Within r2SCAN-D4//ωB97X-D3(BJ), the gas-phase abstraction Pt(CH3)2(cod) + H → Pt(cyclo[CH2CH2CHCHCH2CHCHCH])(CH3)2 + H2 (cod: 1,5-cyclooctadiene) (remark: the same calculation in ωB97M-V missed its lab check on transition metals' reaction enthalpies) is found to have a molar reaction enthalpy ΔrH at T = 298 K of -78.1 kJ/mol. the gas-phase reaction MgEt2 → MgHEt + C2H4 was studied in ωB97M-V//PBE0-D3(BJ) (remark: not checked against measurements), where its ΔH(298 K) of reaction equals 93.5 kJ/mol, its ΔG_rxn at 298 K and 1 bar equals 52 kJ/mol, its ΔG_rxn at 500 K and 1 bar equals 21 kJ/mol and its ΔG_rxn at 700 K and 1 bar equals -9 kJ/mol. the gas-phase reaction Al(CH2CHCH2)Cl2 → AlHCl2 + CH2CCH2 was studied in PBE0-D3(BJ) (remark: not checked against measurements), where its enthalpy change for the reaction at 298 K equals 179.9 kJ/mol and its reaction entropy at 298 K and 1 bar equals 149 J/(mol K). Within ωB97M-V//ωB97X-D3(BJ), the gas-phase reaction CH3CH2SH + Si(NH2)4 → NH3 + Si(NH2)3(SCH2CH3) (second reactant: a molecular model of an amino group; surface modeled: silicon nitride) (remark: not checked against measurements) is found to have a molar reaction enthalpy ΔrH at T = 298 K of 9.4 kJ/mol, a molar Gibbs energy change on reaction at 100 °C and a pressure of 1 bar of 13.7 kJ/mol, a molar Gibbs energy change on reaction at 200 °C and a pressure of 1 bar of 15.6 kJ/mol, a molar Gibbs energy change on reaction at 300 °C and a pressure of 1 bar of 17.7 kJ/mol and a molar Gibbs energy change on reaction at 400 °C and a pressure of 1 bar of 19.9 kJ/mol. the gas-phase reaction Al(C2H5)I2 → AlHI2 + C2H4 was studied in rev-vdW-DF2//PBE0-D3(BJ) (remark: the same calculation in ωB97M-V missed its lab check), where its enthalpy change for the reaction at 298 K equals 124.1 kJ/mol. Within r2SCAN-D4//PBE0-D3(BJ), the gas-phase reaction AlH3(NEtMe2) + HF → AlH2F(NEtMe2) + H2 is found to have a ΔH(298 K) of reaction of -190.8 kJ/mol. the gas-phase reaction Al(CH3CH(CH2)CH3)2(N(CH3)2) → AlH(CH3CH(CH2)CH3)(N(CH3)2) + CH3C(CH2)CH3 was studied in optB88-vdW//PBE0-D3(BJ) (remark: the same calculation in ωB97M-V missed its lab check), where its enthalpy change for the reaction at 298 K equals 92.4 kJ/mol. the gas-phase abstraction AlF3 + H → AlF2 + HF was studied in ωB97M-V//ωB97X-D3(BJ), where its molar reaction enthalpy ΔrH at T = 298 K equals 85.9 kJ/mol, its molar Gibbs energy change on reaction at 100 °C and a pressure of 1 bar equals 68.4 kJ/mol, its molar Gibbs energy change on reaction at 200 °C and a pressure of 1 bar equals 64.1 kJ/mol, its molar Gibbs energy change on reaction at 300 °C and a pressure of 1 bar equals 59.9 kJ/mol and its molar Gibbs energy change on reaction at 400 °C and a pressure of 1 bar equals 56.0 kJ/mol. Within PBE0-D3(BJ), the gas-phase reaction TeH(OEt) → Te + EtOH (remark: not checked against measurements; spin-orbit coupling is treated only roughly) is found to have a ΔH(298 K) of reaction of 46.6 kJ/mol and a reaction entropy at 298 K and 1 bar of 114 J/(mol K). Within ωB97M-V//PBE0-D3(BJ), the gas-phase reaction SiH3OC(CF3)(CHC(CF3)(O)) → SiHOC(CF3)(CHC(CF3)(O)) + H2 (remark: not checked against measurements; a ground state's spin is unsure) is found to have an enthalpy change for the reaction at 298 K of 106.7 kJ/mol. Within ωB97M(2)//PBE0-D3(BJ), the gas-phase reaction Ir(MeCp)(cod) + NH3 → Ir(NH2)(cod) + MeCpH (cod: 1,5-cyclooctadiene) (remark: not checked against measurements; a species has a lower, rearranged form) is found to have a ΔH(298 K) of reaction of 253.6 kJ/mol. the exchange reaction Nb(CH3)3Cl2(g) + BH3(g) → NbH(CH3)3Cl(g) + BH2Cl(g) was studied in PBE0-D3(BJ)//ωB97X-D3(BJ) (remark: not checked against measurements), where its molar reaction enthalpy ΔrH at T = 298 K equals 62.1 kJ/mol. Within PBE0-D3(BJ)//ωB97X-D3(BJ), HfF4 + SiH4 → Hf(SiH3)F3 + HF (silylation, gas phase) (remark: not checked against measurements) is found to have a molar reaction enthalpy ΔrH at T = 298 K of 205.6 kJ/mol. Within CCSD(T)//ωB97X-D3(BJ), the gas-phase abstraction ReF6 + SiH3 → ReF5 + SiH3F (remark: the same calculation in ωB97M-V missed its lab check on transition metals' reaction enthalpies; strong spin-orbit coupling is left out) is found to have a molar reaction enthalpy ΔrH at T = 298 K of -266.7 kJ/mol. Within ωB97M-V//ωB97X-D3(BJ), the gas-phase ligand exchange Rh(cod)Cp + AlH3 → RhH(cod) + AlH2Cp (cod: 1,5-cyclooctadiene) (remark: not checked against measurements) is found to have a molar reaction enthalpy ΔrH at T = 298 K of 124.0 kJ/mol, a molar Gibbs energy change on reaction at 100 °C and a pressure of 1 bar of 107.2 kJ/mol, a molar Gibbs energy change on reaction at 200 °C and a pressure of 1 bar of 102.5 kJ/mol, a molar Gibbs energy change on reaction at 300 °C and a pressure of 1 bar of 97.8 kJ/mol and a molar Gibbs energy change on reaction at 400 °C and a pressure of 1 bar of 93.1 kJ/mol. Within ωB97M(2)//PBE0-D3(BJ), the gas-phase reaction TeH(OtBu) → TeH(OH) + Me2C=CH2 (remark: not checked against measurements) is found to have a ΔH(298 K) of reaction of 71.1 kJ/mol. Within CCSD(T)//PBE0-D3(BJ), the gas-phase reaction Y(OEt)3 + H2O → Y(OH)(OEt)2 + EtOH (remark: not checked against measurements) is found to have a ΔH(298 K) of reaction of 8.3 kJ/mol. the gas-phase oxidative addition Ru(cymene) + HI → RuH(cymene)I (cymene: p-cymene) was studied in PW6B95-D3(BJ)//ωB97X-D3(BJ) (ωB97X-V for some structures) (remark: the same calculation in ωB97M-V missed its lab check on transition metals' reaction enthalpies), where its molar reaction enthalpy ΔrH at T = 298 K equals -274.6 kJ/mol. the gas-phase reaction SiI3OC(CH3)(CHC(CH3)(O)) → CH3CCC(CH3)O + SiI3OH was studied in ωB97M(2)//PBE0-D3(BJ) (remark: not checked against measurements), where its enthalpy change for the reaction at 298 K equals 142.8 kJ/mol. the gas-phase reaction CH3NH2 → CH3 + NH2 was studied in CCSD(T)//PBE0-D3(BJ), where its enthalpy change for the reaction at 298 K equals 347.5 kJ/mol. the gas-phase reaction GeCl3(NHEt) → GeCl3(NH2) + C2H4 was studied in PBE0-D3(BJ) (remark: not checked against measurements), where its ΔH(298 K) of reaction equals 85.0 kJ/mol and its reaction entropy at 298 K and 1 bar equals 160 J/(mol K). Within CCSD(T)//PBE0-D3(BJ), the gas-phase reaction Hf(iPr)Cl3 → HfHCl3 + propene (remark: not checked against measurements) is found to have a ΔH(298 K) of reaction of 120.9 kJ/mol. Within PBE0-D3(BJ)//ωB97X-D3(BJ), the gas-phase protolysis IrF6 + HN(CH3)2 → Ir(N(CH3)2)F5 + HF (remark: the same calculation in ωB97M-V missed its lab check on transition metals' reaction enthalpies; spin-contaminated; strong spin-orbit coupling is left out) is found to have a molar reaction enthalpy ΔrH at T = 298 K of -175.1 kJ/mol. the gas-phase reaction SiH3CH2CHCH2 → SiH3CHCHCH2 + H was studied in ωB97M(2)//PBE0-D3(BJ) (remark: not checked against measurements), where its enthalpy change for the reaction at 298 K equals 359.5 kJ/mol.